Crystal	Space group	Case	Method	Relative permittivity ε$_r$ (static, AMSET input)	Effective energy of the polar optical phonons [meV]
Pb2SeS	R-3m	temperature: 900, bands: hse06, carriers: electrons, doping: 19	phonons at Γ and the response to a field (r2SCAN+rVV10)	206.3	23
Ag4CdSi2Te7	C2	temperature: 600, bands: hse06, carriers: holes, doping: 19	phonons at Γ and the response to a field (r2SCAN)	12.4	17
K2InAlSn4	Cc	temperature: 900, bands: hse06, carriers: electrons, doping: 19	phonons at Γ and the response to a field (r2SCAN+rVV10)	21.0	8
Rb$_2$Na$_2$Sn$_2$Sb$_2$BrCl	R3m	temperature: 600, bands: hse06, carriers: electrons, doping: 19	phonons at Γ and the response to a field (r2SCAN+rVV10)	10.4	18
Sr2BiI	R-3m	temperature: 900, bands: hse06, carriers: electrons, doping: 19	phonons at Γ and the response to a field (r2SCAN+rVV10)	11.7	15
Ag$_3$Sn$_2$Ge$_3$P$_6$	I-43m	temperature: 600, bands: hse06, carriers: holes, doping: 19	phonons at Γ and the response to a field (r2SCAN+rVV10)	24.5	17
Mg$_3$As$_2$Te$_2$Se$_4$	R-3m	temperature: 600, bands: hse06, carriers: electrons, doping: 19	phonons at Γ and the response to a field (r2SCAN+rVV10)	61.8	26
AgCd$_2$GaTe$_4$	I-42m	temperature: 300, bands: hse06, carriers: electrons, doping: 19	phonons at Γ and the response to a field (r2SCAN+rVV10)	11.2	20